First-principles data

one Y atom on a free-standing 1H-MoSe2 sheet with an isolated Mo vacancy / HSE06+rVV10 on r2SCAN+rVV10 geometries (remark: not checked against measurements; a trap on the path costs more to leave; leaving the opening costs more; this method shows no barrier at that structure) / barrier to pass through the sheet from where it lands: -0.02 eV
gas-phase dissociative ionization e⁻ + n-C3F7 → C2F4⁺ + CF3 + 2 e⁻, parent molecule: heptafluoropropyl radical / B2GP-PLYP-D3(BJ)//ωB97X-D3(BJ) (remark: not checked against measurements) / thermochemical threshold energy at 0 K: 11.60 eV
solid In(C6H14PSe2)3 (C6H14PSe2 has SMILES CC(C)P(=[Se])([Se-])C(C)C), molecular crystal, space group P21/c, 4 formula units per primitive cell, hypothetical packing copied from the Ga analogue / PBE0-D4//rev-vdW-DF2 (remark: the same calculation in rev-vdW-DF2 missed its lab check on differences between like compounds) / static sublimation energy (no vibrations): 157.8 kJ/mol / sublimation enthalpy at 298 K (estimated as the static energy minus 2RT): 152.8 kJ/mol / D4 dispersion part of the static sublimation energy: 193.3 kJ/mol
an O vacancy near the interface of HfO2/SiO2 on Si(110), 0.3 Å into the amorphous SiO2 from interface 1, the upper (110) face of Si against SiO2, total charge 0, reaction: Si-Si + H2 → Si-H + H-Si / DFT (r2SCAN) (remark: one path at one site in one model; not checked against measurements) / energy of the initial state relative to the neutral site alone and H2 in the gas: 0.02 eV / energy of the transition state relative to the neutral site alone and H2 in the gas: 1.19 eV / energy of the final state relative to the neutral site alone and H2 in the gas: -1.15 eV
indium gallium zinc oxide in R3m, #160, tungsten-on-gallium substitution / hybrid DFT (HSE06) / emission width at 300 K (hole capture at charge +2): 0.71 eV
wurtzite gallium nitride, silicon-on-gallium substitution, charge +1, atom: N with 1 Si at 1.78 Å and 3 Ga at 2.01 to 2.02 Å, 1.8 Å from the defect / r2SCAN ΔSCF (remark: such values missed their lab check) / core-level N 1s binding-energy shift (relative to the perfect crystal): 0.88 eV / initial-state part of the N 1s shift (relative to the perfect crystal): 0.78 eV / final-state (screening) part of the N 1s shift (relative to the perfect crystal): 0.10 eV
isolated slab of 7 cation layers cleaved from bulk brookite TiO2 parallel to (010), indexing cell: 9.2 × 5.4 × 5.1 Å, adsorbates: none / r2SCAN+rVV10 (remark: not checked against measurements; the k-mesh can miss a band edge) / electron affinity (from the bulk band edge, mean of both faces): 4.72 eV
alpha-cristobalite SiO2 (101) surface carrying 4.9 × 10¹⁴ NH2/cm², gain peak (mostly the antisymmetric C-H stretch of CH3 bonded to C) in the infrared difference spectrum (after less before, reacting groups only, field normal to the surface, 20 cm-1 line width) of the step N-H* + Hf(NEtMe)4 → N-Hf(NEtMe)3* + HNEtMe, in-plane cell area of 1.6 nm² / r2SCAN+rVV10 (remark: such values missed their lab check in r2SCAN+rVV10; one of several forms of this termination; the product may have lower forms) / harmonic wavenumber: 3091 cm-1
t-zirconia, sodium in an interstitial position / hybrid DFT (HSE06) (remark: a lower state may be missing; this method missed its lab check on levels) / emission width at 300 K (hole capture at charge 0): 0.63 eV
amorphous indium gallium zinc oxide with an atomic ratio of In:Ga:Zn = 10:1:1, O atom (bonded to 3 In and 1 Zn; 3.50 Å from the defect) at interstitial H (charge -1; as a hydroxyl; nearest metals In at 2.6 Å, In at 2.6 Å, In at 2.6 Å, In at 2.7 Å and In at 3.4 Å) / DFT (r2SCAN) (remark: such values missed their lab check; a learned potential made the glass; it may ionize in a larger cell; metals trap two of the electrons, and in HSE06 such forms are almost never as stable as charge +1) / quadrupole coupling C_Q of ¹⁷O: 1.88 MHz / field-gradient asymmetry η: 0.49
amorphous indium zinc oxide with an atomic In:Zn ratio of 1:5, Zn atom (bonded to 4 O and 1 H; to 4 O without the defect; 1.91 Å from the defect) at interstitial H (charge -1; as H on metal; nearest metals Zn at 1.7 Å, Zn at 1.9 Å, Zn at 2.3 Å, Zn at 2.6 Å and Zn at 3.1 Å) / LAK on r2SCAN geometries (remark: such values missed their lab check; a learned potential made the glass; usually not the lowest form at this charge) / quadrupole coupling C_Q of ⁶⁷Zn: -21.5 MHz
dimolybdenum carbide in Pbcn, #60, ruthenium diffusing by the vacancy mechanism, replacing molybdenum, paired with a molybdenum vacancy, with a < c < b / RPBE on r2SCAN geometries (remark: not checked against measurements) / solute-vacancy binding energy (positive if they attract): 0.36 eV
amorphous indium gallium zinc oxide with an atomic ratio of In:Ga:Zn = 4:2:3, O atom (bonded to 3 In and 1 Zn; 3.90 Å from the defect) at an O vacancy (charge 0; the missing O was bonded to 2 In and 1 Ga; nearest metals Ga at 1.6 Å, In at 1.8 Å, In at 1.9 Å, In at 3.1 Å and Ga at 3.3 Å) / HSE06 on r2SCAN geometries (remark: such values missed their lab check; a learned potential made the glass) / quadrupole coupling C_Q of ¹⁷O: 2.73 MHz
GaMe3 adsorbed on 4H-SiC(0001), with one H on each top Si atom, associative (non-dissociative) adsorption at 1.02 nm⁻² / r2SCAN+rVV10 / deformation energy of the surface: 0.00 eV / deformation energy of the adsorbate: 0.02 eV / interaction energy of the deformed adsorbate and surface: -0.37 eV / nonlocal dispersion term of the adsorption energy: -0.27 eV
clean CoSi2(111) with the surface stacking sequence Si/Co/Si, surface Si atom (bonded to 3 Co and 3 Si, and to O of the adsorbate; level with the adsorbate-free surface's top heavy atom) beside reacted H2O2 (split into OH (on Si) and OH (on Co and Si)), coverage 0.91 × 10¹⁴ cm⁻² / PBEsol ΔSCF on r2SCAN+rVV10 geometries (remark: its lab check passed, but had no case like this; other products may be lower) / core-level Si 2p3/2 binding energy (from the Fermi level, calibrated to one measured line): 99.73 eV / core-level Si 2p3/2 binding-energy shift (relative to the substrate's own line): 0.15 eV
gaseous In(OH2)⁺, singlet, cation of: aquaindium / ωB97X-D3(BJ) / Hirshfeld charge on the In atom: 0.79 e / Hirshfeld charge on the aqua ligand: 0.21 e
β-Si3N4(0001) covered with NH2 (6.0 nm⁻²) and NH (6.0 nm⁻²), band of the bend of CH bonded to two C and Hf (mixed with the C-C stretch of CH bonded to two C and Hf; the 3rd highest in wavenumber of 5 such; 2 modes per cell) at the reacting site after the step N-H* + HfCp(NMe2)3 → N-Hf(C5H5)(NMe2)2* + HNMe2, in-plane cell area of 1.5 nm² / r2SCAN+rVV10 (remark: the product may have lower forms) / share of the named motion in the band: 57 %
HCOOH adsorbed on Rh(111) precovered with 6.0 Cl per nm², 1.01 nm² cell / rev-vdW-DF2 (remark: this method missed its lab check on clean surfaces; an adsorbed state may be short-lived) / change in adsorption energy from the clean surface (positive if weaker): 0.04 eV
gas-phase dissociative ionization e⁻ + AlMeI → AlI⁺ + CH3 + 2 e⁻ / B2GP-PLYP-D3(BJ)//ωB97X-D3(BJ) (remark: not checked against measurements) / thermochemical threshold energy at 0 K: 10.11 eV
gaseous SnMe3(tBu), name: (tert-butyl)trimethyltin / ωB97M-V without VV10//ωB97X-D3(BJ) (remark: not checked against measurements) / mean static electronic polarizability: 19.3 Å³
gaseous CF3CH=CHF⁻, doublet, anion of: (E)-1,3,3,3-tetrafluoropropene / ωB97X-D3(BJ) (remark: the ion is at best metastable) / zero-point energy: 1.233 eV
alpha-phase Al2O3 with a clean exposed (0001) plane, ordered monolayer of the phosphonic acid C11H23O3P (R-PO(OH)2 → RPO3H* + H*, R = undec-10-enyl, H* on a surface anion), 2-molecule cell, 3.41 molecules/nm² / rev-vdW-DF2 (remark: this kind of calculation missed its lab check; such changes were mostly too negative; protons moved, so the layer isn't quite the equation's product; includes a rearrangement of the surface) / change in work function on coating (the step in the vacuum level, with no band bending): 0.66 eV
gas-phase reaction GeH2(NCMe) → GeH2 + MeCN, NCMe: acetonitrile / PBE0-D3(BJ) (remark: not checked against measurements) / bond dissociation enthalpy at 298 K: 75.2 kJ/mol / reaction entropy at 298 K and 1 bar: 114 J/(mol K)
NH3* → NH2* + H* on Mo(110) precovered with 4.5 N(CH3)2/nm², in-plane cell area 1.12 nm² / optB88-vdW//rev-vdW-DF2 (remark: the same calculation in rev-vdW-DF2 missed its lab check on clean surfaces' barriers; the layer rearranges into a higher form than its reference, and a lower one may exist; the barrier may be too high, as the path starts above the reactants' lowest state) / activation barrier from the adsorbed reactant: 0.76 eV / reverse activation barrier from the separately adsorbed products: 1.77 eV